Simulation summary

Cr₃KCs₂H₁₂ (Pmna) by r2SCANh -> energy of formation -0.18 eV per atom